Computed values

Within r²SCAN+rVV10, C12H6N2O2S2 (P21/c, No. 14) is found to have a formation energy per atom of -0.09 eV/atom. MoO2 (Pnma) was studied in r²SCAN+U, where its formation energy per atom equals -1.97 eV/atom. In the lab, MoO2 (P21/c) shows a formation enthalpy of -588.9 kJ/mol (298 K). Within r2SCAN, Hf4NiPt3 (Pm, No. 6) is found to have a formation energy per atom of -1.01 eV/atom. KPuO2 (R-3m, No. 166) was studied in r2SCAN, where its formation energy per atom equals -2.72 eV/atom. HfAu2Zn3 (P6/mmm) was studied in r2SCAN, where its formation energy per atom equals -0.26 eV/atom. In2Bi3 (P1, No. 1) was studied in r²SCAN+rVV10, where its formation energy per atom equals 0.08 eV/atom. TaPt12Al3 (P4/mmm) was studied in r2SCAN, where its formation energy per atom equals -0.75 eV/atom. Th2Se5 (Pbcn) was studied in r2SCAN, where its formation energy per atom equals -1.78 eV/atom. CeThPu2P4 (P2/m, No. 10) was studied in r2SCAN, where its formation energy per atom equals -1.67 eV/atom. Within r2SCAN, Sr3Pt2Ga3 (Cmcm, No. 63) is found to have a formation energy per atom of -0.79 eV/atom. Within r2SCAN, SrMg9Ga2 (I41/amd, No. 141) is found to have a formation energy per atom of -0.13 eV/atom. Within r2SCAN, Sc3CuGa5 (P-62m, No. 189) is found to have a formation energy per atom of -0.63 eV/atom. Within r2SCAN, NbNiRh (Amm2, No. 38) is found to have a formation energy per atom of -0.36 eV/atom. Within r²SCAN+rVV10, La2NiBi (Pnma, No. 62) is found to have a formation energy per atom of -0.79 eV/atom. SrMgCd2F8 (P2/m, No. 10) was studied in r2SCAN, where its formation energy per atom equals -3.19 eV/atom. Li4SrIn8 (I4/mmm) was studied in r2SCAN, where its formation energy per atom equals -0.36 eV/atom. Hf2GeSb (P63/mmc) was studied in r2SCAN, where its formation energy per atom equals -0.70 eV/atom. Within r2SCAN, Y2Au3Ga5 (P-4m2, No. 115) is found to have a formation energy per atom of -0.66 eV/atom. Within r2SCAN, Zr3Cu2Al (P4/mmm, No. 123) is found to have a formation energy per atom of -0.24 eV/atom. Ba3Pt2Zn3 (Cmcm, No. 63) was studied in r2SCAN, where its formation energy per atom equals -0.60 eV/atom. ScHfIn2 (P4/mmm) was studied in r2SCAN, where its formation energy per atom equals -0.41 eV/atom. Sc4MgIr3 (R-3m, No. 166) was studied in r2SCAN, where its formation energy per atom equals -0.91 eV/atom. La2IrGe3 (Fmmm, No. 69) was studied in r2SCAN, where its formation energy per atom equals -0.94 eV/atom. Within r²SCAN+rVV10, C12H15Cl3 (P-1, No. 2) is found to have a formation energy per atom of -0.16 eV/atom. C18H28MnN6O2S2 (P-1, No. 2) was studied in r²SCAN+rVV10, where its formation energy per atom equals -0.17 eV/atom. Y5Ir4Ag (P4/mmm) was studied in r2SCAN, where its formation energy per atom equals -0.78 eV/atom. Within r2SCAN, Ac2UPuN4 (P2/m, No. 10) is found to have a formation energy per atom of -1.45 eV/atom. Cs2ZrAg2Po4 (C222) was studied in r²SCAN+rVV10, where its formation energy per atom equals -0.72 eV/atom. Within r²SCAN+U, MnAmSbO6 (P-31c, No. 163) is found to have a formation energy per atom of -2.27 eV/atom. Ta4AlGe (I422) was studied in r2SCAN, where its formation energy per atom equals -0.31 eV/atom. SrLaRu2Ge2 (P4mm, No. 99) was studied in r2SCAN, where its formation energy per atom equals -0.63 eV/atom. Mg7Sb (Fm-3m, No. 225) was studied in r2SCAN, where its formation energy per atom equals -0.08 eV/atom.